First-principles data

| compound | space group | functional | remark | result |
|---|---|---|---|---|
| C10H10Cl2N2S2Zn | C2/c | r2SCAN+rVV10 | - | Bader partial charge averaged over N sites -1.34 e; Bader partial charge averaged over H sites 0.19 e; Bader partial charge averaged over Zn sites 1.05 e; Bader partial charge averaged over C sites 0.15 e; Bader partial charge averaged over S sites -0.19 e; Bader partial charge averaged over Cl sites -0.69 e |
| scandium nitride Sc6N5 | No. 12 | r2SCAN | - | average QTAIM atomic volume of Sc 9.9 Å3; average QTAIM atomic volume of N 14.5 Å3 |
| intermetallic V6RhSn | No. 200 | r2SCAN | - | orbital-resolved DOS at E_F for V 3d (eV⁻¹ per V atom) 0.96; orbital-resolved DOS at E_F for Rh 4d (eV⁻¹ per Rh atom) 0.44; orbital-resolved DOS at E_F for Sn 5s (eV⁻¹ per Sn atom) 0.026; orbital-resolved DOS at E_F for Sn 5p (eV⁻¹ per Sn atom) 0.14 |
| HoMg2Cu9 | P63/mmc | r2SCAN | - | Ho 5d PDOS per atom integrated over occupied states 2.5; mean energy of the filled holmium 5d states measured from the Fermi level -2.87 eV; Cu 3d PDOS per atom integrated over occupied states 9.8; mean energy of the filled copper 3d states measured from the Fermi level -3.22 eV |
| intermetallic LiPuBi | No. 194 | r2SCAN | - | magnetic moment at the Li site 0.05 μB; magnetic moment at the Pu site 5.53 μB; magnetic moment at the Bi site -0.11 μB |
| RbCd2ScBr8 | C2/m | r2SCAN+rVV10 | - | average electron effective mass 1.40 m_e |
| Eu2Sc2Ge2O | No. 139 | r2SCAN | - | ε_1 at 633 nm 4.5; optical dielectric constant (imaginary part, 633 nm) 14 |
| La5O2NS4 | No. 12 | r2SCAN | - | K/G 2.04; longitudinal sound velocity 5.00 km/s; transverse elastic wave velocity v_t 2.72 km/s; mean sound speed 3.04 km/s; θ_D 321 K; lower limit of lattice thermal conductivity 0.74 W/m·K |
| magnesium iron fluoride MgFe2F6 | No. 58 | r2SCAN+U | - | Néel temperature 14 K; molecular-field ordering temperature 26 K; Weiss temperature θ_W -24 K; magnon energy bandwidth 3.7 meV; maximum magnon velocity 1.2 km/s; lowest magnon velocity 0.25 km/s |
| intermetallic La2PdIn8 | No. 123 | r2SCAN | - | average QTAIM atomic volume of La 23.4 Å3; average QTAIM atomic volume of Pd 21.9 Å3; average QTAIM atomic volume of In 26.5 Å3 |
| ZnInAlTe4 | I-4 | r2SCAN+rVV10 | - | bulk modulus B 34 GPa |
| barium manganese plutonium sulfide Ba3MnPuS6 | No. 167 | r2SCAN+rVV10 | - | magnetic moment per atom 0.82 μ_B/atom |
| holmium palladium germanide HoPd2Ge2 | No. 139 | r2SCAN | metallic, and in good metals electrons carry most of the heat | Wiedemann–Franz estimate of κ_e at T = 300 K 34 W/m·K; K/G 3.34; longitudinal sound velocity 4.28 km/s; transverse elastic wave velocity v_t 1.98 km/s; mean sound speed 2.23 km/s; θ_D 253 K; lower limit of lattice thermal conductivity 0.67 W/m·K |
| intermetallic TaBe12 | No. 139 | r2SCAN | - | electron population outside the atomic regions per formula unit 11.79 |
| C6H16F6N2OTi | No. 2 | r2SCAN+rVV10 shifted to the HSE06 gap | - | direct-transition absorption onset at α = 1 × 10⁴ cm⁻¹ 6.20 eV; calculated absorption onset energy minus bandgap 0.01 eV; direct-transition absorption onset at α = 10 × 10⁴ cm⁻¹ 7.09 eV; coefficient of direct absorption for 589 nm light 0.00 per μm; η_max of an ideal 0.5 μm thick solar cell (direct transitions only) 0.0 % |
| intermetallic Ti2FeRu | No. 123 | r2SCAN | metallic, and in good metals electrons carry most of the heat | K/G 1.79; longitudinal sound velocity 6.47 km/s; transverse elastic wave velocity v_t 3.66 km/s; mean sound speed 4.07 km/s; θ_D 506 K; lower limit of lattice thermal conductivity 1.3 W/m·K |
| Bi2NiCoO6 | P21/c | r2SCAN+U | - | average QTAIM atomic volume of Bi 15.4 Å3; average QTAIM atomic volume of Ni 8.4 Å3; average QTAIM atomic volume of Co 7.1 Å3; average QTAIM atomic volume of O 11.1 Å3 |
| intermetallic HfNbRh6 | No. 187 | r2SCAN | - | DOS at E_F with SOC 0.85 per eV per atom; cohesive energy per atom with spin-orbit coupling (SOC) 6.14 eV per atom |
| intermetallic Mg2Ni2Cu | No. 127 | r2SCAN | - | volume 14.2 Å^3/atom |
| Y2AtBr2 | No. 12 | r2SCAN+rVV10 shifted to the HSE06 gap | - | zero-frequency electronic refractive index 2.78; high-frequency dielectric constant ε_∞ 7.73; real part of the complex refractive index at 589 nm 3.28; optical anisotropy Δn in the long-wavelength limit 0.229; birefringence value (Δn) at λ = 589 nm 2.493; direct-transition absorption onset at α = 1 × 10⁴ cm⁻¹ 1.23 eV |
| Ca2MgPd2Ga5 | P4/mbm | r2SCAN | - | Pd 4d PDOS per atom integrated over occupied states 9.3; mean energy of the filled palladium 4d states measured from the Fermi level -3.58 eV; Ga 4s PDOS per atom integrated over occupied states 1.3; mean energy of the filled gallium 4s states measured from the Fermi level -6.30 eV; Ga 4p PDOS per atom integrated over occupied states 2.5; mean energy of the filled gallium 4p states measured from the Fermi level -2.82 eV |
| palladium indium phosphide Pd8In2P | No. 71 | r2SCAN | - | principal EFG component V_zz at the In site -6.03 ×10²¹ V/m²; η_Q(In) 0.05; In NQCC (absolute value) 113 MHz; frequency of the uppermost In NQR line 18.8 MHz; principal EFG component V_zz at the P site 6.11 ×10²¹ V/m²; η_Q(P) 0.46 |
| Sr7Sn(BO3)6 | No. 148 | r2SCAN | - | bulk modulus B 69 GPa |
| cesium sodium beryllium hydride Cs3NaBe2H8 | No. 164 | r2SCAN | - | average QTAIM atomic volume of Cs 36.6 Å3; average QTAIM atomic volume of Na 10.3 Å3; average QTAIM atomic volume of Be 2.2 Å3; average QTAIM atomic volume of H 14.4 Å3 |
| scandium oxide ScO | No. 176 | r2SCAN | - | imaginary part of the interband dielectric function at 0.5 eV 3.0; imaginary part of the interband dielectric function at 0.75 eV 6.5; imaginary part of the interband dielectric function at 1 eV 7.6; imaginary part of the interband dielectric function at 1.25 eV 8.9; imaginary part of the interband dielectric function at 1.5 eV 5.1; imaginary part of the interband dielectric function at 2 eV 6.7 |
| cesium iron aluminum selenide Cs2FeAlSe4 | No. 5 | r2SCAN+rVV10 | - | hole effective mass m_h* at 6° to the [10−1] axis 2.5 m_e; hole effective mass m_h* at 9° to the [101] axis 4.9 m_e; effective hole mass parallel to b 10 m_e |
| intermetallic Ti5CoRh4 | No. 123 | r2SCAN | - | magnetic moment per atom 0.20 μ_B/atom |
| Ba3LaInSe6 | R-3c | r2SCAN+rVV10 | - | La NQCC (absolute value) 56.2 MHz; frequency of the uppermost La NQR line 12.0 MHz; principal EFG component V_zz at the In site -1.54 ×10²¹ V/m²; η_Q(In) 0.00; In NQCC (absolute value) 28.8 MHz; frequency of the uppermost In NQR line 4.79 MHz |
| Fe2Pd8Sb | C2/m | r2SCAN | - | Bader partial charge averaged over Fe sites 0.81 e; Bader partial charge averaged over Pd sites -0.28 e; Bader partial charge averaged over Sb sites 0.61 e |
| Rb3Mg2Br2Cl5 | No. 139 | r2SCAN+rVV10 | - | electron effective mass in the ab plane 0.39 m_e; electron m* (∥ c) 0.51 m_e |
| intermetallic Y2AgAu3Ga4 | No. 115 | r2SCAN | - | ε_1 at 633 nm -5.1; optical dielectric constant (imaginary part, 633 nm) 14 |
| Li10B14O25Cl2 | No. 196 | r2SCAN | - | 11 component of the elastic stiffness tensor in Voigt notation 200 GPa; 12 component of the elastic stiffness tensor in Voigt notation 60.2 GPa; 44 component of the elastic stiffness tensor in Voigt notation 89.3 GPa |